Task: estimate the harmonic transition-state theory on optB88-vdW//rev-vdW-DF2 result for the reaction Rh(C2H4)2(Cp)* → Rh(C2H4)(Cp)* + C2H4* on Rh(211) precovered with 1.7 (Cp) per nm² (1.78 nm² cell) (remark: the same calculation in rev-vdW-DF2 missed its lab check on clean surfaces' barriers; the layer rearranges into a higher form than its reference, and a lower one may exist; an adsorbate's ring lies on the surface, and has nearly left its metal; an adsorbed state may be short-lived; the search may have missed a lower arrangement of the layer; may be too fast, as any rise to the separated fragments isn't counted).
Answer: log10 of the forward rate constant in s⁻¹ at 200 °C 12.5, log10 of the forward rate constant in s⁻¹ at 300 °C 12.5 and log10 of the forward rate constant in s⁻¹ at 400 °C 12.5